{"formula": "ordered In₀.₂₅Al₀.₇₅P", "sg": "#215", "case": "point defect Li_In, an ordered alloy", "xc": "DFT (r2SCAN)", "remark": "the spin is unsure", "unpaired electron number in the q = 0 state": 2, "unpaired electron number in the q = -1 state": 1, "unpaired electron number in the q = -2 state": 0.0}
{"formula": "C-type Sc₂O₃", "case": "point defect Taᵢ", "xc": "DFT (r2SCAN)", "remark": "the spin is unsure; a lower state may be missing", "unpaired electron number in the q = +5 state": 0.0, "unpaired electron number in the q = +4 state": 1, "unpaired electron number in the q = +3 state": 2, "unpaired electron number in the q = +2 state": 3, "unpaired electron number in the q = +1 state": 0.0, "unpaired electron number in the q = 0 state": 1}